Calculated properties

Q: What does DFT (PBEsol) give for a two-dimensional (2D) nanosheet of Ge$_{2}$SbScSe$_{5}$ (biaxial in-plane strain ε = +2%)?
A: The mean distance to the nearest neighbour is 2.746 Å, the height between the outermost atoms is 12.71 Å, the shortest distance from Se to its first shell of neighbours is 2.617 Å and the longest distance from Se to its first shell of neighbours is 2.985 Å.

Task: estimate the DFT-LDA result for trigonal Al$_{2}$InN$_{4}$Sc (P3m1) (keeping the ScGaAl$_{2}$N$_{4}$ lattice).
Answer: mean distance to the nearest neighbour 1.901 Å and mean distance from the In site to its 4 nearest neighbours 2.044 Å

Q: What does PBE+D3(BJ) give for rhombohedral Hf$_{2}$S$_{6}$Zr (R$\bar{3}$) (biaxially strained by +2.25% in the (0001) plane, cell otherwise fixed)?
A: The mean distance to the nearest neighbour is 2.556 Å, the shortest distance from Hf to its first shell of neighbours is 2.553 Å and the longest distance from Hf to its first shell of neighbours is 2.554 Å.

Task: estimate the DFT (PBE) result for monoclinic In$_{2}$N$_{6}$Sc$_{3}$Y (Cm) (-2.25% [100] uniaxial strain, lateral dimensions fixed).
Answer: mean distance to the nearest neighbour 2.235 Å, shortest distance from In to its first shell of neighbours 2.252 Å and longest distance from In to its first shell of neighbours 2.394 Å

Q: What does DFT (PBE) give for rhombohedral AsMn$_{2}$O$_{6}$Sb (R3m) (biaxially strained by +3% in the (0001) plane, cell otherwise fixed)?
A: The mean distance to the nearest neighbour is 1.948 Å, the shortest distance from As to its first shell of neighbours is 1.871 Å and the longest distance from As to its first shell of neighbours is 1.871 Å.

Q: What does rVV10 give for monoclinic Br$_{2}$Cl$_{2}$MnZn (C2/m) (keeping the MnNiCl$_{2}$Br$_{2}$ lattice)?
A: The mean distance to the nearest neighbour is 2.554 Å and the mean distance from the Zn site to its 6 nearest neighbours is 2.553 Å.

Task: estimate the r2SCAN meta-GGA result for monoclinic Na$_{2}$O$_{3}$Zn$_{2}$ (P2$_{1}$/c) (biaxially strained by -3.6% in the (100) plane, cell otherwise fixed).
Answer: mean distance to the nearest neighbour 2.000 Å, shortest distance from Zn to its first shell of neighbours 1.913 Å and longest distance from Zn to its first shell of neighbours 2.007 Å

Task: estimate the DFT (PBE) result for tetragonal GePtW (I4mm) (keeping the WGeSi lattice).
Answer: mean distance to the nearest neighbour 2.664 Å and mean distance from the Pt site to its 10 nearest neighbours 2.690 Å